Computed values

Task: estimate the PBEsol result for α-yttrium trialuminide.
Answer: lowest optical phonon at the zone centre (negative if imaginary) 127.5 cm⁻¹

Q: What does PBEsol give for Fe3Mn [Pm-3m] (remark: doubtful)?
A: The lowest optical phonon at the zone centre (negative if imaginary) is 155.8 cm⁻¹.

Q: What does PBE give for calcite calcium carbonate?
A: The lowest optical phonon at the zone centre (negative if imaginary) is 111.1 cm⁻¹.

Q: What does PBE give for ordered Ge0.5Si0.5O2 [F-43m]?
A: The lowest optical phonon at the zone centre (negative if imaginary) is -129.8 cm⁻¹, the mean electronic relative permittivity is 2.178, the long-wavelength refractive index (mean over directions) is 1.476 and the birefringence (extraordinary less ordinary index) is 0.000.